## Fe2Ir [C2/m], (100) surface, 4.2 Å film
GGA-PBEsol results
work function: 4.66 eV

## Ag₃Cu₂Al₃ [#160], (11-20) surface, thickness t = 5.7 Å
GGA-PBEsol results
work function: 4.25 eV

## Zr₂CuSi₄ [#63], (001) surface, thickness t = 5.5 Å
HSE results
work function: 4.34 eV

## Ca₃YZr₂N₆, film with its surfaces parallel to the (010) planes, ~10 Å slab cut parallel to {11-20} of the hexagonal parent structure, with Mg occupying the outermost Ca sites
GGA-PBEsol results
work function: 4.65 eV

## ordered Hf₀.₂₅Zr₀.₅Ti₀.₂₅N [#187], (11-20) surface, thickness t = 7.7 Å
optB88-vdW results
work function: 3.95 eV

## ordered Mg₀.₈Zn₀.₂Rh [#123], (110) surface, thickness t = 4.3 Å
rev-vdW-DF2 results
work function: 4.21 eV

## Mg₄Pt₂PdAu [#166], (10-10) surface, thickness t = 5.2 Å
BEEF-vdW results
work function: 4.19 eV

## BaPdInSn2, (100) film, about 10 Å thick (on the ordered crystal's own axes), with Ga for the outermost In
r²SCAN results
work function: 3.60 eV

## rock-salt SnSe [Fm-3m], (110) surface, 10.5 Å film
revTPSS results
work function: 4.17 eV
measured: SnSe (Pnma): work function 3.9 eV

## WPt₅Cu₄ [#123], (110) surface, thickness t = 7.8 Å
GGA-PBEsol results
work function: 5.23 eV

## CaTaN₂ [#166], (10-10) surface, thickness t = 9.1 Å
LDA results
work function: 3.36 eV

## Fe₄IrAl₅, film with its surfaces parallel to the (110) planes, thickness t ≈ 8 Å
HSE12 results
remark: doubtful
work function: 4.74 eV

## NbW [#38], (110) surface, thickness t = 7.8 Å
GGA-PBEsol results
work function: 4.02 eV

## Sn₂AsTe [#160], (11-20) surface, thickness t = 6.1 Å
SCAN+rVV10 results
work function: 4.76 eV

## Ti₄NbCN₄ [#139], (110) surface, thickness t = 8.5 Å
r²SCAN results
work function: 2.94 eV

## Ta3C2 [R-3m], (11-20) surface, 9.4 Å film
r²SCAN results
work function: 3.59 eV

## Zr₆CO₂ [#162], (10-10) surface, thickness t = 14.6 Å
HSE results
work function: 3.04 eV

## UAg₂Tl₂Se₄ [#12], (010) surface, thickness t = 6.3 Å
PBEsol+SOC results
work function: 4.55 eV

## TiCoAs [#62], (010) surface, thickness t = 7.3 Å
GGA-PBEsol results
work function: 4.38 eV

## RhZnSn [#216], (110) surface, thickness t = 10.7 Å
OFR2 results
work function: 4.37 eV

## Y₄SiAs₂Se [#119], (100) surface, thickness t = 8.6 Å
LDA results
work function: 4.07 eV

## Ir₃Ni, film with its surfaces parallel to the (100) planes, thickness t ≈ 8 Å
HSE results
work function: 5.50 eV

## BaAu₂GaGe [#129], (100) surface, thickness t = 9.2 Å
vdW-DF3-opt2 results
work function: 3.86 eV

## LaPt₄CuGa₂ [#166], (11-20) surface, thickness t = 4.2 Å
rev-vdW-DF2 results
work function: 4.77 eV

## TiNiCuAl, film with its surfaces parallel to the (110) planes, thickness ≈ 8 Å, Pt substituted for the outermost Al
HSEsol results
work function: 4.80 eV

## Na2UO3 [C2/m], (010) surface, 10.2 Å film
GGA-PBEsol results
remark: doubtful
work function: 2.33 eV

## LaRu₂GeSi [#107], (100) surface, thickness t = 8.5 Å
optPBE-vdW results
work function: 4.31 eV

## PtCuAl₃ [#156], (11-20) surface, thickness t = 4.2 Å
AM05 results
work function: 4.43 eV

## Rh₅Cu [#12], (010) surface, thickness t = 5.6 Å
WC results
work function: 4.88 eV

## VMo [Fd-3m], (110) surface, 10.8 Å film
mBEEF results
work function: 4.62 eV

## MoNiB₂, film with its surfaces parallel to the (001) planes, film thickness ~13 Å, plane indexed on the ordered lattice, Co replacing the outermost Ni atoms
GGA-PBEsol results
work function: 4.54 eV

## ScZrInGa [P4mm], (110) surface, 8.7 Å film
TASK results
work function: 3.35 eV